Within DFT (PBE), cadmium incorporated on the gallium sublattice in FeGaO₃ (R32) (1 in 8) (remark: not the ground state) is found to have a lattice constant a of 5.095 Å, a lattice constant c of 13.89 Å, a mean distance from the doped site to its 6 nearest neighbours of 2.274 Å and a change in volume per atom of 0.474 %.